HSE06 predicts that the (100) surface plane of tetragonal MoZrN (P4/nmm, #129) (8.0 Å thick layer) (remark: doubtful: it includes the strain energy of another functional's geometry) has a surface energy γ of 3.15 J m-2.
GAM predicts that the (100) surface plane of monoclinic ZnCd₂Te₃ (C2, #5) (6.7 Å thick layer) (remark: doubtful: it includes the strain energy of another functional's geometry) has a surface energy γ of 0.20 J m-2.
r2SCAN+rVV10 predicts that the (100) surface plane of monoclinic Ni₂TiHf (P2₁/m, #11) (4.7 Å thick layer) has a surface energy γ of 2.06 J m-2.
PBEsol predicts that the (001) surface of ScNiAl2 (Cmcm) (6.6 Å film) has a surface energy γ of 2.11 J m-2.
optB88-vdW gives the (112̄0) surface plane of rhombohedral W₆Ti (R3̄, #148) (11.8 Å thick layer) (remark: doubtful: it includes the strain energy of another functional's geometry) a surface energy γ of 3.64 J m-2.
LDA+U+SOC predicts that the (112̄0) surface plane of trigonal VCrTlI₆ (P312, #149) (3.5 Å thick layer) (remark: doubtful: it includes the strain energy of another functional's geometry) has a surface energy γ of 0.27 J m-2.
PET-OMAD-S (machine-learned potential) gives the (010) surface plane of monoclinic NaHClBr (Cm, #8) (4.4 Å thick layer) a surface energy γ of 0.10 J m-2.
r²SCAN predicts that the (100) surface plane of tetragonal Ga₂Sc₄O (I4/mmm, #139) (4.2 Å thick layer) has a surface energy γ of 1.33 J m-2.
r²SCAN gives the (100) surface plane of tetragonal HgCdS₂ (P4̄m2, #115) (6.2 Å thick layer) a surface energy γ of 0.39 J m-2.
MACE-MPA-0 (machine-learned potential) predicts that the (100) surface plane of tetragonal Ba₄SbTe₂Br (I4/mmm, #139) (6.9 Å thick layer) has a surface energy γ of 0.23 J m-2.
PBEsol gives the (110) surface of TiMo3 (Fm-3m) (11.0 Å film) a surface energy γ of 2.82 J m-2.
PBEsol predicts that the (010) surface plane of orthorhombic IrY₂Si (Amm2, #38) (8.3 Å thick layer) has a surface energy γ of 1.45 J m-2.
PET-OMAD-S (machine-learned potential) predicts that the (010) surface plane of orthorhombic Sn₄InSr (Immm, #71) (7.0 Å thick layer) has a surface energy γ of 0.68 J m-2.
r2SCAN+rVV10 predicts that the (100) surface plane of β-CrRbCl₃ (C2/m, #12) (12.0 Å thick layer) (remark: not the ground state) has a surface energy γ of 0.21 J m-2.
r²SCAN predicts that the (100) surface plane of orthorhombic TlLu₂F₇ (Cmmm, #65) (13.7 Å thick layer) has a surface energy γ of 0.49 J m-2.
r²SCAN gives the (110) surface plane of tetragonal AlAg₂Ti (P4/mmm, #123) (6.3 Å thick layer) a surface energy γ of 1.30 J m-2.